tetragonal Li2CaCeF8 in I-4, #82
functional: HSE06
calculated band gap: 4.9 eV

tetragonal Ba2TaO4 in I4/mmm, #139
functional: r2SCAN
resistivity times mean free path: 22.8 10⁻¹⁶ Ω m²
resistivity times mean free path, along the best axis: 19.3 10⁻¹⁶ Ω m²
resistivity times mean free path, along the worst axis: 35.1 10⁻¹⁶ Ω m²
spin polarisation of the current, negative for the minority spin: 0.00 %

rock salt niobium carbide
functional: r2SCAN
resistivity at 300 K of a square wire 8 nm wide in r2SCAN, with any correction for spin-orbit coupling: 28.3 μΩ cm
Drude lifetime of the electrons at 300 K in r2SCAN, with any correction for spin-orbit coupling: 3.6 fs
phonon-limited resistivity at 77 K by Ziman's formula in r2SCAN, with any correction for spin-orbit coupling: 3.00 μΩ cm
plasma energy in r2SCAN, with any correction for spin-orbit coupling: 7.66 eV
rise of the phonon-limited resistivity with temperature at 300 K in r2SCAN, with any correction for spin-orbit coupling: 0.400 % per K
ratio of the highest to the lowest resistivity by direction: 1.00

monoclinic Pr3GaTe2 in C2/m, #12
functional: r²SCAN+rVV10
volume: 32 Å³ per atom

Sm3AuO6 in P-1
functional: r²SCANh
static permittivity: 16

WC-type ZrSe
functional: r2SCAN
density: 7.02 g/cm³
energy above competing phases: -141 meV/atom
cohesive energy: 5.66 eV/atom
states at Fermi level: 0.08 per eV per atom

wakefieldite (yttrium orthovanadate)
functional: r²SCAN+U
net moment: 0.0 μB per atom

beta-InSe in P63/mmc
functional: rev-vdW-DF2
volume: 30 Å³ per atom

Mn3TeO6 in R-3
functional: r²SCAN with the gap of HSE06, with independent particles
film's extinction coefficient k at 248 nm: 0.19
film's refractive index n at 248 nm: 2.20

monoclinic Na3Mg2SbO6(131) surface in C2/m, #12
functional: r²SCAN+rVV10
ionization potential: 4.8 eV

orthorhombic manganese tellurite in Pnma, #62
functional: HSE06, on the structure from r²SCAN+U, of the electrons alone, at long wavelengths
refractive index in HSE06: 2.117
birefringence in HSE06: 0.137

Gd2MoO6 in C2/c
functional: r²SCAN+U
energy of formation: -3.1 eV per atom

LaHg2Bi in P4/mmm, gap: HSE06, wavelength: 248, period: 100, width: 30, height: 150
functional: PBEsol, with independent particles
film's refractive index n at 248 nm: 1.40
film's extinction coefficient k at 248 nm: 2.23

monoclinic NiTeO4 in P2_1/c, #14, temperature: 300, grain: 20
functional: r²SCAN+U
share of the heat-carrying phonons' scattering that is by four-phonon collisions at 300 K by the Boltzmann equation in r2SCAN+U: 4.0 %
free path beyond which half of the heat is carried at 300 K by the Boltzmann equation in r2SCAN+U: 56.9 nm

trigonal KNaSO4(11-20) surface in P3m1, #156
functional: r²SCAN+rVV10
surface energy: 0.5 J/m²

cubic CuNi4Se8 in F-43m, #216
functional: r2SCAN
volume: 19 Å³ per atom